Formula & System & Functional & Remark & Result \\
\hline
hydroxylated α-Al$_2$O$_3$(0001) (15.3 bridging OH/nm²) & Cl atom (in Cl3HOW; bonded to W; one of 3 alike) of the adsorbed product of the step O-WCl4* + H2O → O-WCl3(OH)* + HCl (earlier: WCl5 binds at O-H and loses Cl as HCl), coverage 0.73 per nm² & PBEsol ΔSCF on r²SCAN+rVV10 geometries & not checked against measurements; the product may have lower forms & Cl 2p3/2 BE shift (reference: Cl attached to H in HCl vapor) -5.19 eV \\
(2×2) adatom and rest-atom reconstruction of bare Si(111) & Cl atom (in Cl3Zr; bonded to Zr; one of 3 alike) of reacted ZrCl4 (split into Cl3Zr (on Si) and Cl (on Si)), coverage 0.65 per nm² & HSE06 ΔSCF on r²SCAN+rVV10 geometries & not checked against measurements; the real surface's full reconstruction is left out; other products may be lower & Cl 2p3/2 BE shift (reference: Cl attached to Zr in ZrCl$_4$ vapor) -2.61 eV \\
pristine CoSi$_2$(111) terminated by a complete Si–Co–Si triple layer & Cl atom (bonded to Si of the surface) of reacted TaCl5 (split into Cl3Ta (on Co and Si), Cl (on Si) and Cl (on Co and Si)), coverage 0.91 per nm² & r²SCAN ΔSCF on r²SCAN+rVV10 geometries & not checked against measurements; other products may be lower & ΔE$_B$(Cl 2p3/2) + Φ(adsorbate-free surface), relative to the average over 5 Cl bonded to Ta in gaseous TaCl$_5$ -2.31 eV; initial-state part of the Cl 2p3/2 shift (relative to Cl bonded to Ta in gaseous TaCl5, a mean over 5 such atoms, after adding the adsorbate-free surface's work function) -0.46 eV; final-state (screening) part of the Cl 2p3/2 shift (relative to Cl bonded to Ta in gaseous TaCl5, a mean over 5 such atoms, after adding the adsorbate-free surface's work function) -1.85 eV \\
amorphous HfO$_2$ with 6.7 OH groups/nm² & Cl atom (in AlCl2; bonded to Al) of the adsorbed product of the step O-H* + AlCl3 → O-AlCl2* + HCl, coverage 0.84 per nm² & PBEsol ΔSCF on r²SCAN+rVV10 geometries & not checked against measurements; one small patch, and a learned potential made the glass; the product may have lower forms & Cl 2p3/2 BE shift (reference: Cl attached to Al in AlCl$_3$ vapor) -2.93 eV \\